Ga₃Cu₂Rh₅ (R3̄m)
functional: r2SCAN
formation energy: -0.50 eV atom⁻¹